* Eu<sub>2</sub>KCsI<sub>6</sub> in Amm2, No. 38: r²SCAN+rVV10 m<sub>e</sub>* (DOS) 0.47 mₑ, effective density of states for electrons at room temperature 8e+18 cm^-3, energy of the next same-spin conduction band above the lowest conduction band 0.08 eV, separation between the spin-up and spin-down conduction band minima 0.33 eV, hole effective mass 24 mₑ, density-of-states mass m<sub>d</sub>* for holes 14 mₑ
* K<sub>2</sub>Cu<sub>3</sub>Se<sub>4</sub>O<sub>12</sub> in P-1, No. 2: r²SCAN m<sub>e</sub>* (DOS) 16 mₑ, effective density of states for electrons at room temperature 1.6e+21 cm^-3, energy of the next same-spin conduction band above the lowest conduction band 0.11 eV, hole effective mass 27 mₑ, density-of-states mass m<sub>d</sub>* for holes 12 mₑ, valence-band effective DOS at room temperature 1e+21 cm^-3
* PbBAsS<sub>4</sub> in P2<sub>1</sub>, No. 4: r²SCAN+rVV10 m<sub>e</sub>* (DOS) 0.89 mₑ, effective density of states for electrons at room temperature 2.1e+19 cm^-3, energy separation to the next conduction band 0.10 eV, hole effective mass 2.1 mₑ, density-of-states mass m<sub>d</sub>* for holes 4.8 mₑ, valence-band effective DOS at room temperature 2.6e+20 cm^-3
* Rb<sub>3</sub>AgP<sub>2</sub>O<sub>8</sub> in P-1, No. 2: r²SCAN m<sub>e</sub>* (DOS) 11 mₑ, effective density of states for electrons at room temperature 8.8e+20 cm^-3, energy separation to the next conduction band 3.95 eV, hole effective mass 6.9 mₑ, density-of-states mass m<sub>d</sub>* for holes 7.3 mₑ, valence-band effective DOS at room temperature 4.9e+20 cm^-3
* C<sub>14</sub>H<sub>14</sub>N<sub>4</sub>O<sub>6</sub> in P-1, No. 2: r²SCAN+rVV10 m<sub>e</sub>* (DOS) 2.9 mₑ, effective density of states for electrons at room temperature 1.2e+20 cm^-3, energy separation to the next conduction band 0.61 eV, hole effective mass 21 mₑ, density-of-states mass m<sub>d</sub>* for holes 15 mₑ, valence-band effective DOS at room temperature 1.4e+21 cm^-3
* Mo<sub>3</sub>VFeMgO<sub>14</sub> in P2<sub>1</sub>, No. 4: r²SCAN+U m<sub>e</sub>* (DOS) 10 mₑ, effective density of states for electrons at room temperature 8.4e+20 cm^-3, energy of the next same-spin conduction band above the lowest conduction band 0.06 eV, hole effective mass 24 mₑ, density-of-states mass m<sub>d</sub>* for holes 9.5 mₑ, valence-band effective DOS at room temperature 7.3e+20 cm^-3
* AgAlS2 in R3m: r²SCAN m<sub>e</sub>* (DOS) 0.26 mₑ, effective density of states for electrons at room temperature 3.4e+18 cm^-3, energy separation to the next conduction band 1.65 eV, hole effective mass 0.72 mₑ, density-of-states mass m<sub>d</sub>* for holes 3.3 mₑ, valence-band effective DOS at room temperature 1.5e+20 cm^-3
* C12H11CdN5O6 in P-1: r²SCAN+rVV10 m<sub>e</sub>* (DOS) 14 mₑ, effective density of states for electrons at room temperature 1.3e+21 cm^-3, energy separation to the next conduction band 0.00 eV, density-of-states mass m<sub>d</sub>* for holes 19 mₑ, valence-band effective DOS at room temperature 2.1e+21 cm^-3, energy separation between the two highest valence bands 0.02 eV
* In<sub>3</sub>Te<sub>3</sub>I in Pnma, No. 62: r²SCAN+rVV10 m<sub>e</sub>* (DOS) 0.34 mₑ, effective density of states for electrons at room temperature 5.1e+18 cm^-3, energy separation to the next conduction band 0.00 eV, hole effective mass 2.5 mₑ, density-of-states mass m<sub>d</sub>* for holes 5.5 mₑ, valence-band effective DOS at room temperature 3.2e+20 cm^-3
* C<sub>6</sub>H<sub>4</sub>Ag<sub>2</sub>N<sub>2</sub>O<sub>5</sub> in P2<sub>1</sub>/c, No. 14: r²SCAN+rVV10 m<sub>e</sub>* (DOS) 15 mₑ, effective density of states for electrons at room temperature 1.5e+21 cm^-3, energy separation to the next conduction band 0.00 eV, hole effective mass 5.3 mₑ, density-of-states mass m<sub>d</sub>* for holes 9.1 mₑ, valence-band effective DOS at room temperature 6.9e+20 cm^-3
* RbLaIn2Cl6 in R3: r²SCAN+rVV10 m<sub>e</sub>* (DOS) 15 mₑ, effective density of states for electrons at room temperature 1.5e+21 cm^-3, energy separation to the next conduction band 0.04 eV, hole effective mass 4.2 mₑ, density-of-states mass m<sub>d</sub>* for holes 4.4 mₑ, valence-band effective DOS at room temperature 2.3e+20 cm^-3
* SrSe in P6<sub>3</sub>/mmc, No. 194: r²SCAN+rVV10 m<sub>e</sub>* (DOS) 1.1 mₑ, effective density of states for electrons at room temperature 3e+19 cm^-3, energy separation to the next conduction band 1.41 eV, hole effective mass 0.78 mₑ, density-of-states mass m<sub>d</sub>* for holes 1.2 mₑ, valence-band effective DOS at room temperature 3.3e+19 cm^-3
* TcI<sub>2</sub>F<sub>2</sub> in Immm, No. 71: r²SCAN+rVV10 m<sub>e</sub>* (DOS) 3.6 mₑ, effective density of states for electrons at room temperature 1.7e+20 cm^-3, energy of the next same-spin conduction band above the lowest conduction band 0.00 eV, hole effective mass 1.9 mₑ, density-of-states mass m<sub>d</sub>* for holes 3.0 mₑ, valence-band effective DOS at room temperature 1.3e+20 cm^-3
* CuTmB<sub>5</sub>O<sub>10</sub> in Ibam, No. 72: r²SCAN m<sub>e</sub>* (DOS) 15 mₑ, effective density of states for electrons at room temperature 1.5e+21 cm^-3, energy of the next same-spin conduction band above the lowest conduction band 0.00 eV, separation between the spin-up and spin-down conduction band minima 3.30 eV, hole effective mass 8.3 mₑ, density-of-states mass m<sub>d</sub>* for holes 4.6 mₑ
* MoMnF<sub>6</sub> in R-3, No. 148: r²SCAN+U m<sub>e</sub>* (DOS) 10 mₑ, effective density of states for electrons at room temperature 8.3e+20 cm^-3, energy of the next same-spin conduction band above the lowest conduction band 3.00 eV, separation between the spin-up and spin-down conduction band minima 1.13 eV, hole effective mass 4.9 mₑ, density-of-states mass m<sub>d</sub>* for holes 12 mₑ
* C<sub>8</sub>H<sub>10</sub>BLiO<sub>10</sub> in P-1, No. 2: r²SCAN+rVV10 m<sub>e</sub>* (DOS) 18 mₑ, effective density of states for electrons at room temperature 2e+21 cm^-3, energy separation to the next conduction band 0.01 eV, hole effective mass 28 mₑ, density-of-states mass m<sub>d</sub>* for holes 13 mₑ, valence-band effective DOS at room temperature 1.1e+21 cm^-3
* CeLaK<sub>2</sub>O<sub>4</sub> in P2/m, No. 10: r²SCAN+U m<sub>e</sub>* (DOS) 1.4 mₑ, effective density of states for electrons at room temperature 4.3e+19 cm^-3, energy of the next same-spin conduction band above the lowest conduction band 0.02 eV, density-of-states mass m<sub>d</sub>* for holes 29 mₑ, valence-band effective DOS at room temperature 3.8e+21 cm^-3, energy offset ΔE to the next same-spin valence band 2.88 eV
* UZnSbO<sub>6</sub> in P-31c, No. 163: r²SCAN+U m<sub>e</sub>* (DOS) 2.2 mₑ, effective density of states for electrons at room temperature 8.2e+19 cm^-3, energy of the next same-spin conduction band above the lowest conduction band 0.31 eV, density-of-states mass m<sub>d</sub>* for holes 24 mₑ, valence-band effective DOS at room temperature 2.9e+21 cm^-3, energy offset ΔE to the next same-spin valence band 0.50 eV
* Ag2CdSiTe2Se2 in C2: r²SCAN+rVV10 m<sub>e</sub>* (DOS) 0.12 mₑ, effective density of states for electrons at room temperature 1e+18 cm^-3, energy separation to the next conduction band 1.26 eV, hole effective mass 0.86 mₑ, density-of-states mass m<sub>d</sub>* for holes 2.4 mₑ, valence-band effective DOS at room temperature 9.5e+19 cm^-3
* Ti<sub>2</sub>Ca<sub>2</sub>BaH<sub>14</sub> in I4/mmm, No. 139: r²SCAN m<sub>e</sub>* (DOS) 1.1 mₑ, effective density of states for electrons at room temperature 3e+19 cm^-3, energy separation to the next conduction band 1.26 eV, hole effective mass 1.5 mₑ, density-of-states mass m<sub>d</sub>* for holes 3.3 mₑ, valence-band effective DOS at room temperature 1.5e+20 cm^-3
* RbSm$_2$CuS$_4$ in Cmcm: r²SCAN m<sub>e</sub>* (DOS) 0.85 mₑ, effective density of states for electrons at room temperature 2e+19 cm^-3, energy separation to the next conduction band 0.00 eV, hole effective mass 1.5 mₑ, density-of-states mass m<sub>d</sub>* for holes 1.7 mₑ, valence-band effective DOS at room temperature 5.6e+19 cm^-3
* Pb<sub>2</sub>CaRb<sub>3</sub>Cl<sub>9</sub> in P-3m1, No. 164: r²SCAN+rVV10 m<sub>e</sub>* (DOS) 0.83 mₑ, effective density of states for electrons at room temperature 1.9e+19 cm^-3, energy separation to the next conduction band 0.00 eV, hole effective mass 0.72 mₑ, density-of-states mass m<sub>d</sub>* for holes 0.67 mₑ, valence-band effective DOS at room temperature 1.4e+19 cm^-3
* Am<sub>3</sub>O<sub>4</sub>Br in Cmcm, No. 63: r²SCAN m<sub>e</sub>* (DOS) 3.7 mₑ, effective density of states for electrons at room temperature 1.8e+20 cm^-3, energy of the next same-spin conduction band above the lowest conduction band 0.00 eV, separation between the spin-up and spin-down conduction band minima 1.69 eV, hole effective mass 12 mₑ, density-of-states mass m<sub>d</sub>* for holes 12 mₑ
* LaZn3N3 in P63/mmc: r²SCAN m<sub>e</sub>* (DOS) 0.19 mₑ, effective density of states for electrons at room temperature 2.2e+18 cm^-3, energy separation to the next conduction band 0.73 eV, hole effective mass 0.98 mₑ, density-of-states mass m<sub>d</sub>* for holes 1.8 mₑ, valence-band effective DOS at room temperature 6.1e+19 cm^-3